## reaction C2H4* → CH2CH* + H* on Si-terminated ZrSi2(021) (axes c < a < b)
harmonic transition-state theory on RPBE//rev-vdW-DF2 results
remark: the barrier may be too low, as DFT didn't follow the whole path
log10 k_fwd (s⁻¹) at 200 °C: 3.9
log10 k_fwd (s⁻¹) at 300 °C: 5.5
log10 k_fwd (s⁻¹) at 400 °C: 6.6
base-10 logarithm of the per-site reverse rate constant in s⁻¹ at 300 °C and unit coverages: 2.1
base-10 logarithm of the reactive sticking coefficient at 300 °C: -7.2

## loss of one H atom from adsorbed SiH₂ to the Mo(321) surface, leaving SiH* and H*
harmonic transition-state theory on optB88-vdW//rev-vdW-DF2 results
remark: the same calculation in rev-vdW-DF2 missed its lab check on barriers; the saddle is mainly another motion than the bond's breaking
log10 k_fwd (s⁻¹) at 200 °C: 10.9
log10 k_fwd (s⁻¹) at 300 °C: 11.3
log10 k_fwd (s⁻¹) at 400 °C: 11.5
base-10 logarithm of the per-site reverse rate constant in s⁻¹ at 300 °C and unit coverages: 6.7

## reaction Ti(N(CH3)2)2Cl2* + Al(N(CH3)2)2* → Al(N(CH3)2)2Cl* + Ti(N(CH3)2)2Cl* on Al-terminated Al3Ti(110)
harmonic transition-state theory on RPBE//rev-vdW-DF2 results
log₁₀(k1/s⁻¹), forward step, per site with θ = 1 for each adsorbed reactant, T = 200 °C: 1.6
log₁₀(k1/s⁻¹), forward step, per site with θ = 1 for each adsorbed reactant, T = 300 °C: 3.6
log₁₀(k1/s⁻¹), forward step, per site with θ = 1 for each adsorbed reactant, T = 400 °C: 5.0
base-10 logarithm of the per-site reverse rate constant in s⁻¹ at 300 °C and unit coverages: 0.0

## loss of one H atom from adsorbed CHC to the Ir(111) surface, leaving C2* and H*
harmonic transition-state theory on RPBE//rev-vdW-DF2 results
log10 k_fwd (s⁻¹) at 200 °C: -1.6
log10 k_fwd (s⁻¹) at 300 °C: 1.0
log10 k_fwd (s⁻¹) at 400 °C: 2.9
base-10 logarithm of the per-site reverse rate constant in s⁻¹ at 300 °C and unit coverages: 6.6